Computed values

Br1 Ge1 I1, nanosheet by GGA-PBE (remark: doubtful: it includes the strain energy of another functional's geometry) => ΔE_mix vs. isostructural 2D GeI2 and 2D GeBr2 4.268 meV per atom
Ge2IBr3, sheet by GGA-PBE (remark: doubtful: it includes the strain energy of another functional's geometry) => ΔE_mix vs. isostructural 2D GeI2 and 2D GeBr2 2.721 meV per atom